At the transition-state theory on ωB97M-V//r2SCAN+rVV10 level, (1-ethyl-1,4-cyclohexadiene)(ethylbenzene)ruthenium adsorbed on a-Si₂N₂O surface with 1.7 NH₂ nm⁻², 3.4 OH nm⁻² and 3.4 NH nm⁻² (1.18 nm² cell) (remark: not checked against measurements; one patch of a glass that a learned potential made; the slab has a lower form) shows a Arrhenius activation energy of molecular desorption (250 °C) of 1.01 eV, a log10 of the rate constant of molecular desorption in s⁻¹ (150 °C) of 6.2, a log10 of the rate constant of molecular desorption in s⁻¹ (250 °C) of 8.5, a log10 of the rate constant of molecular desorption in s⁻¹ (350 °C) of 10.1 and a log10 of the rate constant of molecular desorption in s⁻¹ (450 °C) of 11.2. At the transition-state theory on rev-vdW-DF2//r2SCAN+rVV10 level, bis(ethylcyclopentadienyl)ruthenium adsorbed on a full inhibitor layer of aniline (bound by aniline → C6H6N* + ½ H2; 2.7 per nm²) on pristine W(110) (1.48 nm² cell) (remark: not checked against measurements; with estimated vibrations) shows a Arrhenius activation energy of molecular desorption (250 °C) of 0.76 eV, a log10 of the rate constant of molecular desorption in s⁻¹ (150 °C) of 9.1, a log10 of the rate constant of molecular desorption in s⁻¹ (250 °C) of 10.9 and a log10 of the rate constant of molecular desorption in s⁻¹ (350 °C) of 12.1. According to transition-state theory on rev-vdW-DF2//r2SCAN+rVV10, H2O adsorbed on a full inhibitor layer of 1-hexyne (bound by BuCCH → C6H9* + ½ H2; 6.3 per nm²) on pristine Ru(0001) (1.57 nm² cell) (remark: r2SCAN+rVV10 missed its lab check on layers' densities and losses) has a Arrhenius activation energy of molecular desorption (250 °C) of 0.01 eV, a log10 of the rate constant of molecular desorption in s⁻¹ (250 °C) of 13.0, a log10 of the rate constant of molecular desorption in s⁻¹ (350 °C) of 13.0 and a log10 of the rate constant of molecular desorption in s⁻¹ (450 °C) of 13.0. According to transition-state theory on r2SCAN+rVV10, tricarbonyl(1,3-cyclohexadiene)ruthenium adsorbed on amorphous WO₃ with 4.1 OH/nm² (model of the native oxide on W) (1.46 nm² cell) (remark: not checked against measurements; one patch of a glass that a learned potential made) has a Arrhenius activation energy of molecular desorption (250 °C) of 0.68 eV, a log10 of the prefactor of molecular desorption in s⁻¹ (250 °C) of 17.8, a log10 of the rate constant of molecular desorption in s⁻¹ (150 °C) of 9.7, a log10 of the rate constant of molecular desorption in s⁻¹ (250 °C) of 11.3, a log10 of the rate constant of molecular desorption in s⁻¹ (350 °C) of 12.3 and a log10 of the rate constant of molecular desorption in s⁻¹ (450 °C) of 13.0. According to transition-state theory on HSE06-D3(BJ)//r2SCAN+rVV10, H2O adsorbed on a full inhibitor layer of HCOOH (bound by HCOOH + OH* → CHO2* + H2O; 6.7 per nm²) on a-HfO₂ slab with 6.7 surface OH per nm² (1.19 nm² cell) (remark: r2SCAN+rVV10 missed its lab check on layers' densities and losses; one patch of a glass that a learned potential made) has a Arrhenius activation energy of molecular desorption (250 °C) of 0.52 eV, a log10 of the rate constant of molecular desorption in s⁻¹ (150 °C) of 10.3, a log10 of the rate constant of molecular desorption in s⁻¹ (250 °C) of 11.5, a log10 of the rate constant of molecular desorption in s⁻¹ (350 °C) of 12.3 and a log10 of the rate constant of molecular desorption in s⁻¹ (450 °C) of 12.9. At the transition-state theory on r2SCAN+rVV10 level, bis(ethylcyclopentadienyl)ruthenium adsorbed on a full inhibitor layer of butylphosphonic acid (bound by BuPO3H2 + OH* → PC4H10O3* + H2O; 3.8 per nm²) on model Ru native oxide: disordered RuO₂ overlayer on Ru(0001), 3.8 OH per nm² (1.57 nm² cell) (remark: not checked against measurements; one patch of a glass that a learned potential made; with estimated vibrations) shows a Arrhenius activation energy of molecular desorption (250 °C) of 0.81 eV, a log10 of the prefactor of molecular desorption in s⁻¹ (250 °C) of 18.2, a log10 of the rate constant of molecular desorption in s⁻¹ (150 °C) of 8.6, a log10 of the rate constant of molecular desorption in s⁻¹ (250 °C) of 10.4 and a log10 of the rate constant of molecular desorption in s⁻¹ (350 °C) of 11.7. At the transition-state theory on rev-vdW-DF2//r2SCAN+rVV10 level, trichloro(cyclopentadienyl)hafnium adsorbed on bare Co(0001) (0.84 nm² cell) (remark: this method missed its lab check on desorption) shows a Arrhenius activation energy of molecular desorption (250 °C) of 1.64 eV, a log10 of the rate constant of molecular desorption in s⁻¹ (150 °C) of -1.3, a log10 of the rate constant of molecular desorption in s⁻¹ (250 °C) of 2.5, a log10 of the rate constant of molecular desorption in s⁻¹ (350 °C) of 5.0 and a log10 of the rate constant of molecular desorption in s⁻¹ (450 °C) of 6.8. At the transition-state theory on r2SCAN+rVV10 level, MoO2Cl2 adsorbed on a full inhibitor layer of acetic acid (bound by AcOH + OH* → C2H3O2* + H2O; 4.1 per nm²) on amorphous MoO₃ with 4.1 × 10¹⁴ OH/cm² (model of Mo native oxide) (1.46 nm² cell) (remark: not checked against measurements; a structure isn't fully relaxed; one patch of a glass that a learned potential made; the reference layer relaxed to a lower form; with estimated vibrations) shows a Arrhenius activation energy of molecular desorption (400 °C) of 0.74 eV, a log10 of the prefactor of molecular desorption in s⁻¹ (400 °C) of 18.1, a log10 of the rate constant of molecular desorption in s⁻¹ (250 °C) of 11.0 and a log10 of the rate constant of molecular desorption in s⁻¹ (400 °C) of 12.6. At the transition-state theory on HSE06-D3(BJ)//r2SCAN+rVV10 level, tetrakis(ethylmethylamido)hafnium adsorbed on alpha-cristobalite SiO₂(101) with 4.9 surface hydroxyls per nm² present as single silanols (1.63 nm² cell) (remark: not checked against measurements) shows a Arrhenius activation energy of molecular desorption (250 °C) of 1.16 eV, a log10 of the rate constant of molecular desorption in s⁻¹ (150 °C) of 6.3, a log10 of the rate constant of molecular desorption in s⁻¹ (250 °C) of 8.9, a log10 of the rate constant of molecular desorption in s⁻¹ (350 °C) of 10.7 and a log10 of the rate constant of molecular desorption in s⁻¹ (450 °C) of 12.0. According to transition-state theory on optB88-vdW//r2SCAN+rVV10, Mo(CO)6 adsorbed on a full inhibitor layer of trimethoxy(phenyl)silane (bound by SiPh(OMe)3 → SiC8H11O2* + CH3O*; 1.1 per nm²), less one molecule per cell, on bare TiN(100) (1.78 nm² cell) (remark: not checked against measurements; its electronic state is in doubt; with estimated vibrations) has a Arrhenius activation energy of molecular desorption (250 °C) of 1.75 eV, a log10 of the rate constant of molecular desorption in s⁻¹ (150 °C) of -1.9, a log10 of the rate constant of molecular desorption in s⁻¹ (250 °C) of 2.1 and a log10 of the rate constant of molecular desorption in s⁻¹ (350 °C) of 4.8. According to transition-state theory on rev-vdW-DF2//r2SCAN+rVV10, RuO4 adsorbed on a full inhibitor layer of thiophene (bound by thiophene → C4H3S* + ½ H2; 4.7 per nm²), less one molecule per cell, on pristine Cu(111) (1.48 nm² cell) (remark: not checked against measurements; with estimated vibrations) has a Arrhenius activation energy of molecular desorption (250 °C) of 2.58 eV, a log10 of the rate constant of molecular desorption in s⁻¹ (150 °C) of -13.8, a log10 of the rate constant of molecular desorption in s⁻¹ (250 °C) of -7.9 and a log10 of the rate constant of molecular desorption in s⁻¹ (350 °C) of -3.9. At the transition-state theory on ωB97M-V//r2SCAN+rVV10 level, bis(ethylcyclopentadienyl)ruthenium adsorbed on a full inhibitor layer of 1,2-ethanedithiol (bound by ethanedithiol + NH2* → C2H5S2* + NH3; 3.4 per nm²) on amorphous Si₃N₄ with surface densities of 4.3 NH₂ and 4.3 NH per nm² (1.16 nm² cell) (remark: not checked against measurements; crowded by its periodic images; one patch of a glass that a learned potential made; the reference layer relaxed to a lower form; the slab has a lower form; with estimated vibrations) shows a Arrhenius activation energy of molecular desorption (250 °C) of 0.77 eV, a log10 of the rate constant of molecular desorption in s⁻¹ (150 °C) of 9.0, a log10 of the rate constant of molecular desorption in s⁻¹ (250 °C) of 10.8 and a log10 of the rate constant of molecular desorption in s⁻¹ (350 °C) of 12.0. According to transition-state theory on ωB97M-V//r2SCAN+rVV10, H2O adsorbed on a full inhibitor layer of ethanol (bound by EtOH + OH* → C2H5O* + H2O; 4.7 per nm²) on a-Ta₂O₅ slab with 4.7 surface OH per nm² (1.27 nm² cell) (remark: r2SCAN+rVV10 missed its lab check on layers' densities and losses; one patch of a glass that a learned potential made; the slab has a lower form) has a Arrhenius activation energy of molecular desorption (250 °C) of 0.55 eV, a log10 of the rate constant of molecular desorption in s⁻¹ (150 °C) of 9.8, a log10 of the rate constant of molecular desorption in s⁻¹ (250 °C) of 11.1, a log10 of the rate constant of molecular desorption in s⁻¹ (350 °C) of 11.9 and a log10 of the rate constant of molecular desorption in s⁻¹ (450 °C) of 12.5. According to transition-state theory on rev-vdW-DF2//r2SCAN+rVV10, MoCl5 adsorbed on a full inhibitor layer of butylphosphonic acid (bound by BuPO3H2 → PC4H10O3* + ½ H2; 5.2 per nm²), less one molecule per cell, on bare c-TaN(100) (distorted) (1.54 nm² cell) (remark: not checked against measurements; each molecule is taken to wait as the bound ion; its electronic state is in doubt; the adsorbed precursor is ionized, so this holds only at about one per cell; the ideal slab's distortion is peculiar to this cell; the reference layer relaxed to a lower form; with estimated vibrations) has a Arrhenius activation energy of molecular desorption (400 °C) of 1.77 eV, a log10 of the rate constant of molecular desorption in s⁻¹ (250 °C) of -0.2, a log10 of the rate constant of molecular desorption in s⁻¹ (400 °C) of 3.6 and a log10 of the rate constant of molecular desorption in s⁻¹ (550 °C) of 6.0. At the transition-state theory on optB88-vdW//r2SCAN+rVV10 level, tricarbonyl(2,3-dimethylbutadiene)ruthenium adsorbed on bare WC(0001), ending in W (0.88 nm² cell) (remark: not checked against measurements) shows a Arrhenius activation energy of molecular desorption (250 °C) of 4.98 eV, a log10 of the rate constant of molecular desorption in s⁻¹ (150 °C) of -37.6, a log10 of the rate constant of molecular desorption in s⁻¹ (250 °C) of -26.3, a log10 of the rate constant of molecular desorption in s⁻¹ (350 °C) of -18.6 and a log10 of the rate constant of molecular desorption in s⁻¹ (450 °C) of -13.1. According to transition-state theory on HSE06-D3(BJ)//r2SCAN+rVV10, bis(ethylcyclopentadienyl)ruthenium adsorbed on Si₀.₅Ge₀.₅(100):OH,H with OH on Si and H on Ge in each dimer, alternating sides along the row (1.22 nm² cell) (remark: not checked against measurements; one random arrangement of the alloy) has a Arrhenius activation energy of molecular desorption (250 °C) of 0.96 eV, a log10 of the rate constant of molecular desorption in s⁻¹ (150 °C) of 6.0, a log10 of the rate constant of molecular desorption in s⁻¹ (250 °C) of 8.2, a log10 of the rate constant of molecular desorption in s⁻¹ (350 °C) of 9.7 and a log10 of the rate constant of molecular desorption in s⁻¹ (450 °C) of 10.7. At the transition-state theory on r2SCAN+rVV10 level, RuO4 adsorbed on a-InGaZnO₄ slab with 6.9 surface OH per nm² (1.16 nm² cell) (remark: not checked against measurements; one patch of a glass that a learned potential made; the slab has a lower form) shows a Arrhenius activation energy of molecular desorption (250 °C) of 0.81 eV, a log10 of the prefactor of molecular desorption in s⁻¹ (250 °C) of 16.9, a log10 of the rate constant of molecular desorption in s⁻¹ (150 °C) of 7.2, a log10 of the rate constant of molecular desorption in s⁻¹ (250 °C) of 9.1, a log10 of the rate constant of molecular desorption in s⁻¹ (350 °C) of 10.3 and a log10 of the rate constant of molecular desorption in s⁻¹ (450 °C) of 11.2. At the transition-state theory on optB88-vdW//r2SCAN+rVV10 level, HfCl4 adsorbed on a full inhibitor layer of aniline (bound by aniline → aniline*; 1.3 per nm²) on pristine Ir(111) (1.59 nm² cell) (remark: not checked against measurements; with estimated vibrations) shows a Arrhenius activation energy of molecular desorption (250 °C) of 2.45 eV, a log10 of the rate constant of molecular desorption in s⁻¹ (150 °C) of -11.9, a log10 of the rate constant of molecular desorption in s⁻¹ (250 °C) of -6.3 and a log10 of the rate constant of molecular desorption in s⁻¹ (350 °C) of -2.5. At the transition-state theory on optB88-vdW//r2SCAN+rVV10 level, MoCl5 adsorbed on a full inhibitor layer of (dimethylamino)trimethylsilane (bound by SiMe3(NMe2) → SiC3H9* + C2H6N*; 1.1 per nm²), less one molecule per cell, on Mo(110) with a (2×1) overlayer of 0.5 ML O in threefold hollow sites (1.82 nm² cell) (remark: not checked against measurements; with estimated vibrations) shows a Arrhenius activation energy of molecular desorption (400 °C) of 2.29 eV, a log10 of the rate constant of molecular desorption in s⁻¹ (250 °C) of -4.4, a log10 of the rate constant of molecular desorption in s⁻¹ (400 °C) of 0.5 and a log10 of the rate constant of molecular desorption in s⁻¹ (550 °C) of 3.7. At the transition-state theory on rev-vdW-DF2//r2SCAN+rVV10 level, methoxo(methyl)bis(methylcyclopentadienyl)hafnium adsorbed on bare C54-TiSi2(001) (1.57 nm² cell) (remark: not checked against measurements; a lower, reacted state exists; the slab has a lower form) shows a Arrhenius activation energy of molecular desorption (250 °C) of 1.63 eV, a log10 of the rate constant of molecular desorption in s⁻¹ (150 °C) of 2.1, a log10 of the rate constant of molecular desorption in s⁻¹ (250 °C) of 5.8, a log10 of the rate constant of molecular desorption in s⁻¹ (350 °C) of 8.3 and a log10 of the rate constant of molecular desorption in s⁻¹ (450 °C) of 10.1. According to transition-state theory on optB88-vdW//r2SCAN+rVV10, MoCl5 adsorbed on a full inhibitor layer of trimethoxy(phenyl)silane (bound by SiPh(OMe)3 + H* → SiC8H11O2* + CH4O; 1.8 per nm²), less one molecule per cell, on a-Al₂O₃ slab with 7.2 surface OH per nm² (1.11 nm² cell) (remark: not checked against measurements; one patch of a glass that a learned potential made; the slab has a lower form; with estimated vibrations) has a Arrhenius activation energy of molecular desorption (400 °C) of 1.71 eV, a log10 of the rate constant of molecular desorption in s⁻¹ (250 °C) of 1.7, a log10 of the rate constant of molecular desorption in s⁻¹ (400 °C) of 5.4 and a log10 of the rate constant of molecular desorption in s⁻¹ (550 °C) of 7.7. According to transition-state theory on HSE06-D3(BJ)//r2SCAN+rVV10, HfCl4 adsorbed on hydroxylated rutile SnO₂ (110) slab with 4.7 terminal OH/nm² and 4.7 bridging OH/nm² (1.29 nm² cell) (remark: not checked against measurements; sensitive to the slab's thickness) has a Arrhenius activation energy of molecular desorption (250 °C) of 2.04 eV, a log10 of the rate constant of molecular desorption in s⁻¹ (150 °C) of -7.5, a log10 of the rate constant of molecular desorption in s⁻¹ (250 °C) of -2.9, a log10 of the rate constant of molecular desorption in s⁻¹ (350 °C) of 0.3 and a log10 of the rate constant of molecular desorption in s⁻¹ (450 °C) of 2.5.